Calculations on Va_Ni (q = 0) in NiPtF6 (R-3) (32-atom host supercell) with PBEsol yield a net spin magnetisation per cell of 8.002 Bohr magnetons and a largest local spin magnetic moment μ_spin of 1.648 Bohr magnetons.